| compound | case | method | remark | result |
|---|---|---|---|---|
| pristine (001) facet of C54-type TiSi2 | O atom (bonded to N, and to Ti of the surface) of intact adsorbed N2O, surface coverage 0.64 nm⁻² | r2SCAN ΔSCF on r2SCAN+rVV10 geometries | its lab check passed, but had no case like this; the thin slab distorts; the surface is metastable, as it has a lower form; at best metastable, as a reacted form is lower | core-level O 1s binding energy (from the Fermi level, calibrated to one measured line) 531.07 eV |
| cyclo[C(CHCH3)CHCHCHCH] adsorbed on Si-terminated NiSi2(111) | - | r2SCAN+rVV10//rev-vdW-DF2 | the same calculation in rev-vdW-DF2 missed its lab check | adsorption energy (negative if bound) -2.45 eV; formation energy (against CH4(g) and H2(g)) 6.89 eV |
| diamond cubic Si | Zr in an interstitial position (Zr_i), charge +2, spin 1, about C3v symmetry, nucleus: Si with 4 Si at 2.34 to 2.46 Å and 1 Zr at 2.85 Å, 2.85 Å from the atom with the most spin, mean of 3 alike | DD-PBE0 on HSE06 geometries | the isotropic part lacks core polarization | isotropic ²⁹Si hyperfine coupling a -3.26 MHz; axial ²⁹Si hyperfine coupling b (A∥ = a + 2b) -6.30 MHz |
| reactant complex of the gas-phase oxidative addition CoCp(CO) + CH3CH2I → Co(C2H5)CpI(CO) | in the S = 1 spin state | PBE0-D3(BJ)//ωB97X-D3(BJ) | not checked against measurements | enthalpy at 298 K relative to the separated reactants -32.7 kJ/mol |
| dangling bond on an N atom bonded to two Ga atoms and one Al atom close to the Al0.25Ga0.75N(0001)/Al2O3 interface | 1.3 Å from the Al2O3/N-face Al0.25Ga0.75N(000-1) interface (interface 2), on the Al0.25Ga0.75N side | TASK | one site in one model; the same calculation in HSE06 failed its lab check on Si and SiC | transition level above valence band of Al0.25Ga0.75N (0/-1) 1.00 eV |
| Ge dangling bond with two Ge and one O back bonds near the Ge(001)/HfO2 interface | 0.4 Å into the Ge from interface 2, the lower (001) face of Ge against HfO2, total charge 0, reaction: Ge• + H2 → Ge-H + H | HISS | one path at one site in one model; the released atom ends up bonded, not free; the start is hardly a minimum; not checked against measurements | forward barrier 0.02 eV |
| the reaction SiCl3N(C(CH3)(NCH(CH3)2))(CH(CH3)2)* → iPr-amd* + SiCl3* on Si-terminated CoSi2(111) | iPr-amd: N,N'-diisopropylacetamidinate | harmonic transition-state theory on RPBE//rev-vdW-DF2 | a lower, chelated state may have been missed; a lower path, on which other bonds change too, may exist; the reactant is unbound in this method, so this means little | log10 of the forward rate constant in s⁻¹ (200 °C) -20.1; log10 of the forward rate constant in s⁻¹ (300 °C) -14.6; log10 of the forward rate constant in s⁻¹ (400 °C) -10.7 |
| fluorinated bixbyite In2O3(111), with 3.4 bridging F per nm² | - | r2SCAN on r2SCAN+rVV10 geometries | - | electronic dielectric constant (in the middle of a thin slab, along its normal) 4.4 |
| Cu(vtms) adsorbed on Cu(111) | vtms: vinyltrimethylsilane, SiC5H12 | optB88-vdW//rev-vdW-DF2 | the same calculation in rev-vdW-DF2 missed its lab check | formation energy (against Cu(s), CH4(g), SiH4(g) and H2(g)) 2.45 eV |
| gaseous Ga(NMe3) | name: (trimethylamine)gallium | ωB97M-V without VV10//ωB97X-D3(BJ) | - | dipole moment 4.01 D |
| amorphous SiO2 with 4.1 OH/nm² | MoO2Cl2 adsorbed on a full inhibitor layer of butylphosphonic acid (bound by BuPO3H2 + OH* → PC4H10O3* + H2O; 3.4 per nm²), slab cell with a surface area of 1.45 nm² | transition-state theory on r2SCAN+rVV10 | not checked against measurements; one patch of a glass that a learned potential made; the slab has a lower form; with estimated vibrations | Arrhenius activation energy of molecular desorption (400 °C) 0.80 eV; log10 of the prefactor of molecular desorption in s⁻¹ (400 °C) 17.3; log10 of the rate constant of molecular desorption in s⁻¹ (250 °C) 9.6; log10 of the rate constant of molecular desorption in s⁻¹ (400 °C) 11.3; log10 of the rate constant of molecular desorption in s⁻¹ (550 °C) 12.4 |
| the aqueous cleavage of the Si-N bond of SiF3-NHSiH3 (a cluster model of silicon nitride) by NH2OH (by its O) | 3 further explicit waters, etchant at 1 mol/L, associative path | ωB97M-V/C-PCM//B3LYP-D4 | this method missed its lab check | Gibbs energy of the fourth transition state relative to the separated reactants (H transfer, 25 °C) 21.9 kJ/mol; Gibbs energy of the fourth intermediate relative to the separated reactants (adduct, 25 °C) -10.0 kJ/mol; Gibbs energy of the fifth intermediate relative to the separated reactants (adduct, 25 °C) -36.1 kJ/mol; Gibbs energy of the sixth transition state relative to the separated reactants (Si-N breaks, 25 °C) -12.3 kJ/mol; Gibbs energy of the product complex relative to the separated reactants (25 °C) -31.2 kJ/mol |